{"formula": "interstitial oxygen in amorphous InGaZnO₄", "case": "site with a peroxide configuration at q = 0, one O bonded to two Ga (1.95, 2.16 Å), the other to Zn (1.99 Å) and Ga (2.03 Å), EF at the CBM, referenced to ½O₂", "xc": "HSE06 (relaxed in HSE06)", "remark": "a learned potential made the glass; not checked against measurements, and a related check on crystals missed; one site in one model", "formation energy at charge 0 [eV]": 0.45}
{"formula": "CH2CHCH2O adsorbed on Rh(111)", "xc": "RPBE//rev-vdW-DF2", "remark": "the same calculation in rev-vdW-DF2 missed its lab check", "E_form (ref. CH₄(g), H₂O(g), H₂(g)) [eV]": 4.25}